r2SCAN+rVV10 gives AlCa11Sb9 (Iba2) a mean Bader charge on calcium atoms of 1.39 e, a mean Bader charge on aluminum atoms of 1.43 e and a mean Bader charge on antimony atoms of -1.86 e. r2SCAN predicts that Al4Sr10Si6O (Immm) has a mean Bader charge on strontium atoms of 1.36 e, a mean Bader charge on aluminum atoms of 0.53 e, a mean Bader charge on silicon atoms of -2.36 e and a mean Bader charge on oxygen atoms of -1.54 e. r2SCAN gives Sn2Ca5As (I4/mcm) a mean Bader charge on calcium atoms of 1.31 e, a mean Bader charge on tin atoms of -1.98 e and a mean Bader charge on arsenic atoms of -2.22 e. r2SCAN+U predicts that Ir2NiO6 (P321) has a mean Bader charge on nickel atoms of 1.43 e, a mean Bader charge on iridium atoms of 2.03 e and a mean Bader charge on oxygen atoms of -0.91 e. r2SCAN gives MgCa2Si2 (C2/m) a mean Bader charge on calcium atoms of 1.34 e, a mean Bader charge on magnesium atoms of 1.47 e and a mean Bader charge on silicon atoms of -2.08 e. r2SCAN gives InYGe2 (P4/mmm) a mean Bader charge on yttrium atoms of 1.59 e, a mean Bader charge on indium atoms of -0.02 e and a mean Bader charge on germanium atoms of -0.79 e. r2SCAN predicts that Al6PtLa2Si4 (R-3m) has a mean Bader charge on lanthanum atoms of 1.45 e, a mean Bader charge on platinum atoms of -4.35 e, a mean Bader charge on aluminum atoms of 1.86 e and a mean Bader charge on silicon atoms of -2.42 e. r2SCAN gives MnZnN (Cm) a mean Bader charge on zinc atoms of 0.19 e, a mean Bader charge on manganese atoms of 1.12 e and a mean Bader charge on nitrogen atoms of -1.30 e. r2SCAN gives Al2ZnPd5 (Pbam) a mean Bader charge on palladium atoms of -0.81 e, a mean Bader charge on zinc atoms of 0.46 e and a mean Bader charge on aluminum atoms of 1.79 e. r2SCAN+U gives PuNiSr2O6 (P2_1/c) a mean Bader charge on strontium atoms of 1.63 e, a mean Bader charge on nickel atoms of 1.37 e, a mean Bader charge on plutonium atoms of 2.56 e and a mean Bader charge on oxygen atoms of -1.20 e. r2SCAN gives Cu2Pt8Pd (C2/m) a mean Bader charge on palladium atoms of 0.16 e, a mean Bader charge on platinum atoms of -0.13 e and a mean Bader charge on copper atoms of 0.44 e. r2SCAN+rVV10 gives Bi2PtPdSr (P2_1/m) a mean Bader charge on strontium atoms of 1.44 e, a mean Bader charge on palladium atoms of -0.72 e, a mean Bader charge on platinum atoms of -0.95 e and a mean Bader charge on bismuth atoms of 0.12 e.